First-principles data

## cubic CdO (cadmium(II) oxide) in Fm-3m, cubic, -0.8% biaxial strain in the (001) plane
r2SCAN results
density: 8.248 g/cm³
mean distance to the nearest neighbour: 2.334 Å
shortest distance from O to its first shell of neighbours: 2.334 Å
longest distance from O to its first shell of neighbours: 2.373 Å
strain normal to the (001) plane: 0.837 %
experiment: unstrained CdO (cubic, Fm-3m): density = 8150 kg/m³ (298 K)